First-principles data

At the r2SCAN+rVV10 level, the reaction Ge-O + HBr → Ge-Br + H-O of one molecule with one Ge-O bond in GeO2 in the amorphous state (at one 1.74 Å bond picked as typical, with the attacked Ge bonded to 4 O, and the leaving O to 2 Ge at an angle of 127° to the bond, at the transition state) (remark: a learned potential made the glass; the attacked bond doesn't fully break; a higher saddle may lie on the way) shows a Ge(attacked)–O(leaving) distance of 1.94 Å, a d(Ge–Br) between the attacked atom and the Br from the molecule of 2.76 Å, a distance between the attacking molecule's bromine and the transferring hydrogen of 2.58 Å and a distance of the transferred hydrogen atom from the leaving oxygen atom of 0.99 Å.